{"formula": "CH3OH adsorbed on Mo(110) precovered with 2.3 (Cp) per nm²", "case": "1.75 nm² cell", "xc": "RPBE//rev-vdW-DF2", "remark": "the same calculation in rev-vdW-DF2 missed its lab check on clean surfaces", "adsorption energy E_ads (negative = bound) [eV]": 0.12}
{"formula": "α-Ga2O3", "sg": "R-3c, #167", "case": "Hf on the Ga site, charge state +1, free-carrier scattering neglected, defect concentration 1 × 10²⁰ cm⁻³, directionally averaged", "xc": "HSE06 (partly with r2SCAN force constants) + T-matrix and Boltzmann transport", "remark": "the same calculation in r2SCAN missed its lab check on dopants that give free carriers; the defect's scattering is probably a little low", "lattice thermal conductivity at room temperature with defect scattering from force-constant changes only [W m-1 K-1]": 14.1}
{"formula": "elementary step Al(CH3)2F* + * → Al(CH3)F* + CH3* on W(110)", "xc": "rev-vdW-DF2", "remark": "this method puts whole depositions too far uphill; a bond is so stretched that an adsorbate may be little more than its pieces", "reaction energy with each species adsorbed separately [eV]": -0.38}
{"formula": "beta-Si3N4", "case": "H interstitial, charge 0, spin 1/2, about C3h symmetry, nucleus: N with 3 Si at 1.74 Å, 2.44 Å from the atom with the most spin, mean of 3 alike", "xc": "HSE", "remark": "this charge is never the stable one", "a_iso(¹⁴N) [MHz]": 5.01, "b(¹⁴N) in A∥ = a + 2b [MHz]": 2.66, "CQ(¹⁴N) [MHz]": -2.31, "EFG asymmetry parameter η": 0.08, "N↑ − N↓ in the atom's Voronoi cell [electrons]": 0.042, "s-orbital spin population in the atom's PAW sphere [electrons]": 0.002}
{"formula": "amorphous gallium zinc oxide with an atomic Ga:Zn ratio of 2:1", "case": "O atom (neighbours Ga at 1.86 Å (which has 4 O), Ga at 1.91 Å (5 O), Ga at 1.98 Å (4 O); 2.23 Å from the defect) at an O vacancy holding one H (charge +1; as H on metal; the missing O was bonded to 3 Ga; nearest metals Ga at 1.8 Å, Ga at 2.0 Å, Ga at 2.3 Å, Zn at 3.2 Å and Ga at 3.3 Å)", "xc": "r2SCAN ΔSCF", "remark": "not checked against measurements; a learned potential made the glass; without the cell's charged background, about 0.2 eV higher per unit of positive charge", "O 1s core-level shift (CLS) from the mean O binding energy in the pristine film [eV]": 0.60}
{"formula": "IrH(PF3)4 adsorbed on the Ir(111) surface precovered with 5.0 × 10^14 P atoms/cm²", "case": "slab area 1.61 × 10⁻¹⁴ cm² per cell", "xc": "RPBE//rev-vdW-DF2", "remark": "the same calculation in rev-vdW-DF2 missed its lab check on clean surfaces", "adsorption energy E_ads (negative = bound) [eV]": 0.37}
{"formula": "Ge", "sg": "Fd-3m, #227", "case": "shear displacement of 1/6[11-2] across the (111) slip plane, glide set, εzz = −3% with z normal to the slip plane, energies as enthalpies at the resulting constant σzz", "xc": "r²SCAN", "magnitude of the slip displacement vector [Å]": 2.318}
{"formula": "P21/c Hf0.5Zr0.5O2 co-doped with 6.25% La and 3.12% Ce on the cation sublattice, charge-compensated by vacancies on 1.56% of O sites", "case": "stress-free, Zr15Hf14La2CeO63 SQS supercell, one configuration", "xc": "GGA-PBEsol", "remark": "not checked against measurements", "average high-frequency dielectric constant ε∞": 5.22}
{"formula": "reaction Hf(N(CH3)2)3(NH2)* → Hf(N(CH3)2)2(NH2)* + N(CH3)2* on Hf/N-terminated HfN(100)", "xc": "harmonic transition-state theory on rev-vdW-DF2", "remark": "this method missed its lab check on barriers", "log10 of the forward rate coefficient in s⁻¹ at 200 °C": 0.6, "log10 of the forward rate coefficient in s⁻¹ at 300 °C": 2.9, "log10 of the forward rate coefficient in s⁻¹ at 400 °C": 4.5}
{"formula": "reaction Ti(CH3CH(CH3)O)4(NH2)* → Ti(CH3CH(CH3)O)4(NH)* + H* on N/Ti-terminated TiN(100)", "xc": "r2SCAN+rVV10//rev-vdW-DF2", "remark": "the same calculation in rev-vdW-DF2 missed its lab check", "transition-state energy relative to the adsorbed reactant [eV]": 1.42}
{"formula": "amorphous In-Zn oxide (In:Zn = 1:3)", "case": "In atom (bonded to 4 O; to 6 O without the defect; 2.65 Å from the defect) at an O vacancy (charge +2; the missing O was bonded to 2 In and 2 Zn; nearest metals In at 2.1 Å, Zn at 2.6 Å, Zn at 2.6 Å, In at 2.7 Å and Zn at 3.2 Å)", "xc": "LAK on r2SCAN geometries", "remark": "such values missed their lab check, which had only other elements; a learned potential made the glass; includes a lasting rearrangement of the glass", "¹¹⁵In NMR quadrupolar coupling parameter C_Q [MHz]": 132}
{"formula": "adsorbate-free Rh (111) facet", "case": "surface Rh atom (bonded to 9 Rh, and to C of the adsorbate; 0.1 Å above the adsorbate-free surface's top heavy atom; one of 2 alike) beside reacted CH2 (split into CH (on Rh) and H (on Rh)), adsorbed at a surface density of 1.01 × 10¹⁴ per cm²", "xc": "RPBE ΔSCF on r2SCAN+rVV10 geometries", "remark": "other products may be lower", "Rh 3d5/2 XPS peak position on a Fermi-referenced binding-energy scale calibrated with one measured line [eV]": 307.10, "Rh 3d5/2 binding energy shift relative to the substrate peak [eV]": -0.12}